Simulation summary

crystal & symmetry & method & volume [Å³/atom] \\
\hline
VMoPt4 & Pmmm & r²SCAN & 14.8 \\
BaAg$_{2}$Te$_{2}$ & Pnma, #62 & GGA-PBEsol & 28.8 \\
Ba$_{2}$Pt$_{2}$Al & R$\bar{3}$m, #166 & PET-OMat-S (machine-learned potential) & 33.5 \\
NiRhF$_{6}$ & P312, #149 & MACE-MPA-0 (machine-learned potential) & 12.0 \\